Computed values

PET-OMat-S (machine-learned potential) gives HfZrN2 (Pmmn) an enthalpy of formation of -1.82 eV atom⁻¹. SevenNet-l3i5 (machine-learned potential) predicts that Au4Ag (I4/m) has an enthalpy of formation of -0.03 eV atom⁻¹. DFT (r2SCAN) gives CaZn2S3 (C2/m) an enthalpy of formation of -1.24 eV atom⁻¹. DFT (r2SCAN) predicts that VMo2 (I4/mmm) has an enthalpy of formation of -0.13 eV atom⁻¹.